{"formula": "TaMoS₂Se₂", "sg": "P6̄m2", "case": "neutral copper in an interstitial position (Cuᵢ), cell size N_atoms = 24", "xc": "LDA", "electronic density of states near the Fermi level (within about 0.4 eV) [states/eV per atom]": 0.272}
{"formula": "monoclinic CuF2", "sg": "P21/c", "xc": "PBE", "electronic density of states near the Fermi level (within about 0.2 eV) [states/eV per atom]": 0.665}
{"formula": "TiTaAl₂", "sg": "Pmmm", "case": "niobium substituting for tantalum (NbTa), 1 in every 8 substituted", "xc": "PBEsol", "electronic density of states near the Fermi level (within about 0.4 eV) [states/eV per atom]": 0.652}
{"formula": "akimotoite (MgSiO₃)", "case": "(0001)-oriented surface, 9.1 Å thin film", "xc": "PBE+D3(BJ)", "remark": "doubtful: it includes the strain energy of another functional's geometry", "γ_surf [J/m2]": 1.49}
{"formula": "Sn₃SSe₂", "sg": "P3̄m1", "case": "(101̄0)-oriented surface, 7.2 Å thin film", "xc": "PBE", "E_vac − E_VBM [eV]": 4.93}
{"formula": "Al₂PAs", "sg": "Pmn2₁", "case": "(1 1 0)-oriented surface, 10.2 Å thin film", "xc": "PBE", "remark": "doubtful: it includes the strain energy of another functional's geometry", "γ_surf [J/m2]": 0.75}
{"formula": "Fe2SeTe", "sg": "Pmmn", "case": "(100) surface, 5.8 Å film", "xc": "MACE-MPA-0 (machine-learned potential)", "γ_surf [J/m2]": 0.56}
{"formula": "SnSi₃Ge₄", "sg": "P4̄3m", "case": "aluminum substituting for tin (AlSn), 1 in every 4 substituted", "xc": "PBE", "remark": "doubtful: it includes the strain energy of another functional's geometry", "substitution energy E_sub [eV]": -0.06}